Simulation summary

Compound & Symmetry & System & lab value & Theory & Result \\
\hline
HfZrAlN3 & P3m1 & - & - & r²SCAN & formation energy per atom -1.70 eV per atom \\
O3-NaCoO$_{2}$ & R$\bar{3}$m & [1$\bar{1}$00] axis strained uniaxially by +2.4% & unstrained NaCoO2 (rhombohedral, ABCABC oxygen packing, R-3m): a = 2.88, c = 15.58 Å (powder) & r²SCAN & lattice parameter a 2.933 Å; c lattice constant 15.36 Å; ρ 5.035 g/cm3; average nearest-neighbor distance ⟨d$_{NN}$⟩ 2.029 Å; shortest Co–neighbor distance in the first coordination shell 1.937 Å; distance from cobalt to the furthest atom in its first coordination sphere 1.959 Å \\